Calculated properties

| crystal | symmetry | theory | heat of formation [eV atom⁻¹] |
|---|---|---|---|
| BeGaAlO4 | R-3 | r2SCAN | -2.75 |
| CsNb<sub>3</sub>Sb<sub>5</sub> | P6/mmm, no. 191 | r²SCAN+rVV10 | -0.37 |
| Al<sub>5</sub>CuTi<sub>2</sub> | P4/mmm, no. 123 | r2SCAN | -0.44 |
| FIPtRhSe<sub>2</sub> | P-1, no. 2 | rev-vdW-DF2 | -0.56 |
| Ni3Al4O9 | C2/m | r2SCAN | -2.47 |
| O<sub>13</sub>Sc<sub>2</sub>Ti<sub>5</sub> | Cmcm, no. 63 | r2SCAN | -3.44 |
| Pd2InAl | P4/mmm | r2SCAN | -0.73 |
| Al<sub>8</sub>Cu<sub>16</sub>In<sub>8</sub>S<sub>31</sub>Sn | P1, no. 1 | r²SCANh | -0.79 |